compound, symmetry, system, functional, remark, result
Ba2TiTaO6, Fm-3m, -, PET-OMAD-S (machine-learned potential), without LO-TO splitting, ω_max(Γ) 746 cm-1
tetragonal AgTmTe2, -, -, HISS, -, largest on-site spin moment 1.983 Bohr magnetons
Al3WHf2, R-3m, -, LDA, -, average volume per atom 16.8 Å^3/atom
Ga4As2PSb, I-4, -, PET-OMAD-S+D3(BJ) (machine-learned potential), without LO-TO splitting, ω_max(Γ) 349 cm-1
Co9Ti2Ta, P-3m1, -, EAM (force field), -, Debye temperature (elastic) 384.5 K
PtSeSO8, Cm, "biaxial ε_∥ = +0.8%, (010) plane", HSE06+D3(BJ), -, calculated energy band gap 3.62 eV
RuP4, C222_1, -, SevenNet-0 (machine-learned potential), -, formation energy from the elements -0.48 eV atom⁻¹
ReCsCl6, R-3, -, MS-B86bl, doubtful: it includes the strain energy of another functional's geometry, formation energy from the elements -0.85 eV atom⁻¹
YSrSi4, I-4m2, in the unit cell of SrYAl4, MS-B86bl, -, density of states N(E) averaged over approximately E_F ± 0.2 eV 0.433 states/eV per atom
YScSe3, P2_1/m, in the unit cell of ScBiSe3, HSE06, -, mean nearest-neighbour distance 2.715 Å; mean Y-site bond distance (CN = 6) 2.923 Å
Cu4BaAs2, Cmmm, in the unit cell of BaCu4P2, r2SCAN, without LO-TO splitting, ω_max(Γ) 272 cm-1
SbGaF6, R-3, -, HSE06, -, calculated direct band gap 5.450 eV
Zn4MgTe3Se2, P1, -, PBEsol, -, highest phonon frequency at q = 0 for the cell used in the calculation 283.4 cm-1; mixing energy relative to MgZn4Se5 and MgZn4Te5 in the I-4 structure 18.70 meV per atom; hole eff. mass (directional harmonic avg.) 0.253 m_0
ZrLiNaF6, P312, -, PBEsol, -, v_t (polycrystal) 2.768 km/s; Debye temperature (elastic) 395.1 K
infinite-layer CuSrO2, -, "+3.6% [110] uniaxial strain, lateral dimensions fixed", LDA, -, density of states N(E) averaged over approximately E_F ± 0.2 eV 0.195 states/eV per atom; mean Fermi velocity ⟨v_F⟩ 6.334 10⁵ m/s
CuZn2GaTe4, I-42m, -, optB88-vdW, -, calculated energy band gap 0.61 eV
ZnCdMg2O4, R3m, -, LDA, -, CBM effective mass 0.26 m_0
Ni2Ir2W3Mo, Fmm2, -, PBEsol+DMFT, -, largest long-lived d-shell local moment in the paramagnetic state 0.116 Bohr magnetons; highest instantaneous on-site magnetic moment of the d electrons 1.737 Bohr magnetons; effective mass enhancement 1.166
Al3CuAs2S2, P-4m2, -, r2SCAN, -, ε_s 9.3
Cu3Mg2P, R-3m, -, r2SCAN-L, -, density of states N(E) averaged over approximately E_F ± 0.2 eV 0.263 states/eV per atom
Hg2Cd3S4Se, R3m, -, TPSSh, -, calculated energy band gap 0.63 eV
Au3Rb2CsSb2, R-3m, in the unit cell of CsRb2Au3As2, HSE06, -, calculated energy band gap 1.41 eV
KAl2NbO6, R3, -, MACE-MPA-0 (machine-learned potential), -, average volume per atom 11.0 Å^3/atom
RbKNaAs, P63mc, -, PET-OMAD-S (machine-learned potential), -, average volume per atom 33.6 Å^3/atom
AgAuIn2, Amm2, on the lattice of AgZnIn2, mBEEF, -, density of states N(E) averaged over approximately E_F ± 0.2 eV 0.330 states/eV per atom
AgPdY2, P4/mmm, "biaxial ε_∥ = -2%, (110) plane", LDA, doubtful, density of states N(E) averaged over approximately E_F ± 0.2 eV 0.781 states/eV per atom; mean Fermi velocity ⟨v_F⟩ 4.624 10⁵ m/s
SnZrHfBa3O9, P3m1, -, PBEsol, -, formation energy from the elements -3.06 eV atom⁻¹
ZnAuAgSiTe4, I-4, -, PET-OMat-S (machine-learned potential), -, formation energy from the elements -0.15 eV atom⁻¹
Al2Ga2P3Sb, R3m, -, GFN1-xTB (tight binding), without LO-TO splitting, ω_max(Γ) 453 cm-1
KS8, I4/mmm, -, r2SCAN, -, average volume per atom 30.1 Å^3/atom
ZnIrBa2N, P4/mmm, -, HSE06, -, incompressibility 62 GPa
NbRu5, P-62m, -, MS0, -, density of states N(E) averaged over approximately E_F ± 0.2 eV 0.974 states/eV per atom